transition-state theory on HSE06-D3(BJ)//r2SCAN+rVV10 run on amorphous HfO₂ film surface with an areal OH density of 6.7/nm², reaction O-H* + GaMe3 → O-GaMe2* + CH4 (GaMe3 = trimethylgallium) at a full inhibitor layer of butanethiol (bound by BuSH + OH* → C4H9S* + H2O; 3.3 per nm²), surface cell area 1.19 nm², p = 10 Pa (remark: not checked against measurements; one patch of a glass that a learned potential made; with estimated vibrations) finished: log10 of the net rate per site in s⁻¹, ignoring competing reactions (150 °C) = -4.8, log10 of the net rate per site in s⁻¹, ignoring competing reactions (250 °C) = -4.4, log10 of the net rate per site in s⁻¹, ignoring competing reactions (350 °C) = -4.1